Computed values

| Crystal | Space group | System | Method | Remark | Result |
|---|---|---|---|---|---|
| ZrIrCuAl | F-43m, No. 216 | - | MS1 | - | density of electronic states g(E) within roughly 0.2 eV on either side of the Fermi level 0.652 states/eV per atom; mean Fermi velocity ⟨v_F⟩ 3.797 10⁵ m/s |
| WSnS4 | Cm | sheet, 3 layers | HSE06 hybrid DFT | - | density of electronic states g(E) within roughly 0.2 eV on either side of the Fermi level 0.186 states/eV per atom |
| HfTiNbSn | - | thin (110)-oriented layer, about 12 Å thick | HSE12+SOC | - | density of electronic states g(E) within roughly 0.2 eV on either side of the Fermi level 0.549 states/eV per atom |
| Au2Ag | Pnma | (100) surface, 8.7 Å film | HSE06 hybrid DFT | doubtful | density of electronic states g(E) within roughly 0.2 eV on either side of the Fermi level 0.242 states/eV per atom |
| Mg2YNi | - | (001) film, about 12 Å thick (on the ordered crystal's own axes) | r2SCAN meta-GGA | - | density of electronic states g(E) within roughly 0.2 eV on either side of the Fermi level 0.544 states/eV per atom |
| Ni3CuSn3 | Cm, No. 8 | - | r²SCAN+rVV10 | - | density of electronic states g(E) within roughly 0.2 eV on either side of the Fermi level 0.503 states/eV per atom |
| Hf5Zr2N2 | C2/m | (010) surface, 8.8 Å film | DFT (PBEsol) | - | density of electronic states g(E) within roughly 0.2 eV on either side of the Fermi level 0.867 states/eV per atom |
| (100)-oriented La4CoBi2 surface | I4/mmm, No. 139 | 12.4 Å film | DFT (PBEsol) | - | density of electronic states g(E) within roughly 0.2 eV on either side of the Fermi level 0.866 states/eV per atom |
| (001)-oriented Co3PtNi2 surface | I41/amd, No. 141 | 10.5 Å film | DFT (PBEsol) | - | density of electronic states g(E) within roughly 0.2 eV on either side of the Fermi level 1.285 states/eV per atom; largest local spin magnetic moment μ_spin 1.962 μ_B |
| (110)-oriented ZrTa2Nb3 surface | P4/mmm, No. 123 | 4.7 Å film | HSE06 hybrid DFT | doubtful | density of electronic states g(E) within roughly 0.2 eV on either side of the Fermi level 1.026 states/eV per atom |
| (100)-oriented Mn2CrGeN surface | I4/mcm, No. 140 | 7.8 Å film | r2SCAN meta-GGA | - | density of electronic states g(E) within roughly 0.2 eV on either side of the Fermi level 0.480 states/eV per atom; electron spin polarization in an energy window around E_F 13.42 %; largest local spin magnetic moment μ_spin 3.527 μ_B |
| (110)-oriented PdAu8 surface | I4/mmm, No. 139 | 12.2 Å film | HSE06 hybrid DFT | doubtful | density of electronic states g(E) within roughly 0.2 eV on either side of the Fermi level 0.206 states/eV per atom |
| HfGe2 | P6222 | (0001) surface, 21.0 Å film | r2SCAN meta-GGA | - | density of electronic states g(E) within roughly 0.2 eV on either side of the Fermi level 0.417 states/eV per atom |
| (001)-oriented HfVO4 surface | Pmmm, No. 47 | 10.0 Å film | r2SCAN meta-GGA | - | density of electronic states g(E) within roughly 0.2 eV on either side of the Fermi level 0.196 states/eV per atom; electron spin polarization in an energy window around E_F 100 %; largest local spin magnetic moment μ_spin 1.020 μ_B |
| (010)-oriented La2AgF8 surface | C2/m, No. 12 | 11.3 Å film | WC | - | density of electronic states g(E) within roughly 0.2 eV on either side of the Fermi level 0.430 states/eV per atom |
| (100)-oriented CaHfIr surface | P4/nmm, No. 129 | 4.5 Å film | DFT (PBEsol) | doubtful | density of electronic states g(E) within roughly 0.2 eV on either side of the Fermi level 0.807 states/eV per atom |
| (010)-oriented CrFe2Rh3 surface | Cmmm, No. 65 | 5.6 Å film | DFT (PBEsol) | doubtful | density of electronic states g(E) within roughly 0.2 eV on either side of the Fermi level 1.299 states/eV per atom; electron spin polarization in an energy window around E_F -0.32 %; largest local spin magnetic moment μ_spin 2.998 μ_B |
| V4InC2As | P-6m2, No. 187 | - | HISS | - | density of electronic states g(E) within roughly 0.2 eV on either side of the Fermi level 0.409 states/eV per atom |
| (100)-oriented ScZrIn surface | I4mm, No. 107 | 4.9 Å film | vdW-DF2 | - | density of electronic states g(E) within roughly 0.2 eV on either side of the Fermi level 1.466 states/eV per atom |
| (110)-oriented Ra2Sn surface | Fm-3m, No. 225 | 9.0 Å film | r2SCAN meta-GGA | doubtful | density of electronic states g(E) within roughly 0.2 eV on either side of the Fermi level 0.496 states/eV per atom |
| (110)-oriented Sc4AgCu surface | P4/mmm, No. 123 | 4.6 Å film | DFT (PBEsol) | - | density of electronic states g(E) within roughly 0.2 eV on either side of the Fermi level 1.160 states/eV per atom; largest local spin magnetic moment μ_spin 0.000 μ_B |
| CaTaGe | P4/nmm, No. 129 | - | DFT-LDA | - | density of electronic states g(E) within roughly 0.2 eV on either side of the Fermi level 0.513 states/eV per atom |
| (010)-oriented TaRh6Pt5 surface | Cmmm, No. 65 | 5.8 Å film | DFT (PBEsol) | - | density of electronic states g(E) within roughly 0.2 eV on either side of the Fermi level 1.473 states/eV per atom |
| Al | - | (0001) film, about 14 Å thick, with In for the outermost Al | PBEsol+SOC | doubtful | density of electronic states g(E) within roughly 0.2 eV on either side of the Fermi level 0.467 states/eV per atom |